## Fr2AgBiBr2Cl4 in I4/mmm
HISS results
calculated smallest direct gap: 4.083 eV

## MgZnSe2 in R3m, -3.6% biaxial strain in the (0001) plane, other dimensions held
GW (G0W0 from PBE) results
calculated smallest direct gap: 3.160 eV

## K3RbMgAs2 in R3m
PBEsol0 results
calculated smallest direct gap: 1.669 eV

## SnInSe3 in No. 162
HSE06+D3(BJ) results
calculated smallest direct gap: 1.318 eV